monoclinic hafnium dioxide (P2_1/c, #14), complex of Nb on the Hf site and Ba on the Hf site, charge 0, spin 1/2, about C1 symmetry, nucleus: Hf with 7 O at 2.00 to 2.77 Å, 2.77 Å from the atom with the most spin by r2SCAN on HSE06 geometries (remark: this charge is never the stable one) => Voronoi spin population of the atom -0.009 electrons
3C-carborundum (F-43m, #216), Mg on the Si site, 3C polytype, charge -1, spin 1/2, about C3v symmetry, nucleus: Si with 4 C at 1.88 to 1.89 Å, 4.59 Å from the atom with the most spin, mean of 3 alike by DD-PBE0 on HSE06 geometries => Voronoi spin population of the atom 0.006 electrons
diamond cubic elemental silicon, complex of substitutional Se and substitutional Bi, charge 0, spin 1/2, about C3v symmetry, nucleus: Si with 4 Si at 2.36 to 2.37 Å, 5.81 Å from the atom with the most spin, mean of 6 alike by hybrid DFT (HSE06) (remark: probably depends on the cell's size) => Voronoi spin population of the atom 0.008 electrons, PAW-sphere s spin population of the atom 0.002 electrons, net p-electron spin within the atom's projector augmented-wave sphere 0.001 electrons